First-principles data

Within HSE06 hybrid DFT, a lutetium–lithium defect pair (Lu_Hf–Liᵢ) in monoclinic HfO₂ (most stable configuration of each charge state) (remark: not checked against measurements) is found to have a change in formation energy at a hydrostatic volume change of -1.5% (charge 0) of 136 meV, a change in formation energy at a hydrostatic volume change of +1.5% (charge 0) of -141 meV, a change in formation energy at -2% biaxial strain in the (001) plane (charge 0) of 280 meV, a change in formation energy at +2% biaxial strain in the (001) plane (charge 0) of -278 meV, a change in formation energy at -1% strain under uniaxial stress along [100] (charge 0) of 65 meV and a change in formation energy at +1% strain under uniaxial stress along [100] (charge 0) of -69 meV.
A scandium–scandium defect pair (Sc_Hf–Sc_Hf) in HfZrO₄ [Pc] (ordered phase of the alloy, minimum-energy defect configuration at each q) was studied in HSE06 hybrid DFT (remark: not checked against measurements), where its change in formation energy at a hydrostatic volume change of -1.5% (charge 0) equals 68 meV, its change in formation energy at a hydrostatic volume change of +1.5% (charge 0) equals -74 meV, its change in formation energy at -2% biaxial strain in the (001) plane (charge 0) equals -36 meV, its change in formation energy at +2% biaxial strain in the (001) plane (charge 0) equals -17 meV, its change in formation energy at -1% strain under uniaxial stress along [100] (charge 0) equals -53 meV and its change in formation energy at +1% strain under uniaxial stress along [100] (charge 0) equals 45 meV.
A beryllium–tin defect pair (Be_C–Sn_C) in C [Fd3̄m] (most stable configuration of each charge state) was studied in HSE06 hybrid DFT, where its change in formation energy at a hydrostatic volume change of -1.5% (charge 0) equals 698 meV, its change in formation energy at a hydrostatic volume change of +1.5% (charge 0) equals -684 meV, its change in formation energy at -2% biaxial strain in the (001) plane in the most favourable orientation (charge 0) equals 1621 meV, its change in formation energy at +2% biaxial strain in the (001) plane in the most favourable orientation (charge 0) equals -1621 meV, its change in formation energy at -1% strain under uniaxial stress along [110] in the most favourable orientation (charge 0) equals 281 meV and its change in formation energy at +1% strain under uniaxial stress along [110] in the most favourable orientation (charge 0) equals -514 meV.
A zinc–nickel defect pair (Zn_Si–Niᵢ) in Si (most stable configuration of each charge state) was studied in HSE06 hybrid DFT (remark: the spin is unsure), where its change in formation energy at a hydrostatic volume change of -1.5% (charge 0) equals 54 meV, its change in formation energy at a hydrostatic volume change of +1.5% (charge 0) equals -56 meV, its change in formation energy at -2% biaxial strain in the (001) plane in the most favourable orientation (charge 0) equals 70 meV, its change in formation energy at +2% biaxial strain in the (001) plane in the most favourable orientation (charge 0) equals -113 meV, its change in formation energy at -1% strain under uniaxial stress along [110] in the most favourable orientation (charge 0) equals -15 meV and its change in formation energy at +1% strain under uniaxial stress along [110] in the most favourable orientation (charge 0) equals -56 meV.